DFT results

With r2SCAN+rVV10, we obtain for Tb2Se3 (space group Fddd) a density of 6.41 g/cm³.
With r²SCAN, we obtain for the (105) facet of tetragonal lanthanum nickel silicide (LaNi<sub>2</sub>Si<sub>2</sub>) (space group I4/mmm) (no spin) a surface energy of 1.39 J/m2.
Calculations on Hf11ZrNi12 (space group Imm2) with r²SCAN yield a root-mean-square Fermi velocity of 3.82 10⁵ m/s, a plasma frequency along a of 3.12 eV, a plasma frequency along b of 4.09 eV and a plasma frequency along c of 3.39 eV.
Calculations on the (11-20) facet of rhombohedral cobalt aluminum telluride (CoAlTe<sub>3</sub>) (space group R3m) (no spin) with r2SCAN+rVV10 yield a surface energy of 0.62 J/m2.
With HSE06, we obtain for orthorhombic lithium scandium titanium nitride (LiScTi<sub>2</sub>N<sub>4</sub>) (space group Ccc2) a calculated least direct gap of 0.60 eV, a density of 4.35 g/cm³ and an energy above competing phases of 60 meV/atom.
Calculations on a neutral nitrogen vacancy (V<sub>N</sub>) in cubic dititanium nitride (space group Fd-3m) (N-rich) with r²SCAN yield a formation energy of 4.15 eV.
With r²SCAN, we obtain for tetragonal intermetallic IrPt<sub>5</sub>ZnAl (space group P4/mmm) a volume of 14.6 Å³/atom.
Calculations on the (10-17) surface of LaLu(BO3)2 (space group R-3) with r²SCAN yield a surface energy of 0.97 J/m2.
Calculations on HfTaCo3Ga (space group Cmc21) with r²SCAN yield a formation energy of -0.25 eV/atom.
Calculations on the (10-10) facet of hexagonal promethium cadmium fluoride (PmCd<sub>2</sub>F<sub>7</sub>) (space group P6<sub>3</sub>/mmc) with r2SCAN+rVV10 yield a surface energy of 0.69 J/m2.
With r2SCAN+rVV10, we obtain for ScAl3Te6 (space group P-31c) a volume of 38.6 Å³/atom.
With r2SCAN+rVV10, we obtain for orthorhombic CuUO<sub>3</sub>Cl (space group Imma) a bulk modulus of 64 GPa.
Experiment gives GaAs (cubic, F-43m) a bulk modulus of 75 GPa. Calculations on 4H-gallium monoarsenide with LDA yield a bulk modulus of 74 GPa.
With r2SCAN+rVV10, we obtain for the (001) surface of ZnGaSnAs3 (space group Imm2) a surface energy of 0.80 J/m2.
Calculations on the (001) facet of tetragonal Ta<sub>4</sub>BeSi<sub>3</sub>As<sub>4</sub> (space group P-42m) with r²SCAN yield a work function of 5.16 eV.
With HSE06, we obtain for trigonal calcium lanthanum manganese oxide (Ca<sub>2</sub>La<sub>2</sub>Mn<sub>2</sub>O<sub>9</sub>) (space group P321) a formation energy of -2.72 eV/atom.
With r²SCAN, we obtain for tetragonal Ba<sub>2</sub>SrH<sub>4</sub>(CN<sub>2</sub>) (space group P4/mbm) a magnetic moment of 0.00 μB/atom.
With r2SCAN+U, scaled to measurement, we obtain for KCaF3 (space group Pnma) an energy of Mn²⁺'s emission from r2SCAN+U of 2.14 eV.
With r2SCAN+rVV10, we obtain for the (0001) surface of 2H-MoS2 (space group P63/mmc) a surface energy of 0.18 J/m2.
Calculations on interstitial H in HgBeTe2 (space group I-42d) with the study of a defect (r2SCAN+rVV10, against HSE06's band edges) yield a defect's formation energy in mid-gap, under the growth that favours it of 2.04 eV.
Calculations on Na5ErMo4O16 (space group I41/a) with r²SCAN yield a formation energy of -2.42 eV/atom.
Calculations on the (10-12) facet of hexagonal manganese gold sulfide (MnAuS<sub>2</sub>) (space group P-6m2) with r²SCAN yield a surface energy of 0.72 J/m2.
With r2SCAN+U, we obtain for triclinic sodium nickel oxide (Na<sub>2</sub>Ni<sub>3</sub>O<sub>7</sub>) (space group P-1) a shear modulus of 38 GPa and a Young's modulus of 101 GPa.
Calculations on the (001) surface of La5Se2S5 (space group C2/m) with r²SCAN yield an adsorption energy of whole NH3 in r2SCAN of -0.99 eV.